Calculated properties

At the r2SCAN meta-GGA level, hexagonal Mn₅Si₃ shows a C11 of 285 GPa, a C12 of 132 GPa, a C13 of 36.7 GPa, a C33 of 342 GPa and a C44 of 73.3 GPa. According to r2SCAN meta-GGA, Zr₂GaSi (P2₁/m, #11) has a real part of the dielectric function at 633 nm of 6.1 and an ε″(633 nm) of 18. At the r²SCAN shifted to the HSE06 gap level, Zn₃V₂O₈ (C2/c, #15) shows a direct absorption edge (α = 1 μm⁻¹) of 4.77 eV, a calculated optical absorption onset relative to E_g of 0.16 eV, a direct absorption edge (α = 10 μm⁻¹) of 4.89 eV, a direct-transition absorption coefficient α(589 nm) of 0.00 per μm and an ideal solar cell efficiency η (thickness L = 0.5 μm, direct absorption) of 0.0 %. According to r2SCAN meta-GGA, Y2As4O9 (P-1) has a calculated electronic band gap of 3.6 eV. At the r2SCAN meta-GGA level, MnPd₈Ge₂ (C2/m, #12) shows a ΔH_f of -0.4 eV per atom. According to r2SCAN meta-GGA, Ag₂ZnGa (Fm3̄m, #225) has a Ga 4p electron count per atom (filled states) of 3.0 and a gallium 4p band centre (filled states only, Fermi level at zero) of -3.65 eV. At the r²SCAN+rVV10 shifted to the HSE06 gap level, Tl6AtBr5 (C2/m) shows a n_∞ of 2.29, a high-frequency dielectric constant of 5.24, a 589 nm refractive index of 2.46, a birefringence in the long-wavelength limit of 0.018, a birefringence Δn at 589 nm of 0.019 and a direct absorption edge (α = 1 μm⁻¹) of 2.60 eV. According to r2SCAN meta-GGA, Sc₂ZrInN (P4/mmm, #123) has a C11 of 230 GPa, a C12 of 63.1 GPa, a C13 of 68.9 GPa, a C33 of 267 GPa, a C44 of 81.9 GPa and a C66 of 93.7 GPa.